Calculated properties

monoclinic Mn2Al5 [C2/m, No. 12] | r2SCAN (remark: metallic, and in good metals electrons carry most of the heat) | bulk over shear modulus 1.30 | longitudinal sound speed 6.76 km/s | transverse sound speed 4.17 km/s | mean sound speed 4.60 km/s | Debye temperature 561 K | minimum lattice thermal conductivity 1.4 W/(m K)
triclinic LiCu2PdCl6 [P1, No. 1] | r2SCAN | magnetisation 0.054 T
BaPtGa4 [Cmcm] | r2SCAN | interband ε2 (3 eV) 8.9 | interband ε2 (5 eV) 5.5
monoclinic FeH2Br5 [P21/m, No. 11] | r2SCAN+U+rVV10 | electron effective mass 8.30 electron masses
monoclinic BiSc6Te5 [C2/m, No. 12] | r2SCAN+rVV10 | elastic constant (C44) 56.2 GPa | elastic constant (C55) 55.7 GPa | elastic constant (C66) 37.3 GPa | elastic constant (C15) -25.8 GPa | elastic constant (C25) 25.5 GPa | elastic constant (C35) 0.1 GPa
rhombohedral AgSb2TeS3 [R-3m, No. 166] | r2SCAN+rVV10 | mean Bader basin volume (Ag) 21.2 Å³ | mean Bader basin volume (Sb) 20.4 Å³ | mean Bader basin volume (Te) 38.5 Å³ | mean Bader basin volume (S) 26.3 Å³
AuAs3Te4 [I4/mmm] | r2SCAN+rVV10 | interband ε2 (3 eV) 4.0 | interband ε2 (5 eV) 1.7
triclinic C12H12Cl4N2O2U [P-1, No. 2] | r2SCAN+rVV10 | distance to the next valence band 0.10 eV
KAg2NbBr8 [P-1] | r2SCAN+rVV10 | electron effective mass 0.87 electron masses
hexagonal InGa3Sn3 [P63/m, No. 176] | r2SCAN | states at the Fermi level 0.48 per eV per atom
Mg4GaSi3 [Pmm2] | r2SCAN | field gradient Vzz (Ga) 3.45 ×10²¹ V/m² | field gradient's asymmetry (Ga) 0.55 | quadrupole coupling size (Ga) 14.3 MHz | highest NQR line (Ga) 7.47 MHz
monoclinic Ba2MnSi2O7 [C2/c, No. 15] | r2SCAN+U | nearest neighbours (Si–O) 1.61 Å | nearest neighbours (Mn–O) 2.03 Å | nearest neighbours (Ba–O) 2.72 Å
tetragonal Zr2FeNiIr2Al2 [P-4m2, No. 115] | r2SCAN | resistivity times mean free path along worst axis 25.3 ×10⁻¹⁶ Ω m²
Pd6AuIn8 [R-3] | r2SCAN | elastic constant (C15) -8.7 GPa
cubic HfPtCuGa [F-43m, No. 216] | r2SCAN | reflectance (450 nm) 43 % | reflectance (550 nm) 47 % | reflectance (633 nm) 64 % | reflectance (650 nm) 64 %
orthorhombic Zr3BTe [Cmcm, No. 63] | r2SCAN | mean Bader charge (Zr) 1.24 e | mean Bader charge (B) -2.17 e | mean Bader charge (Te) -1.55 e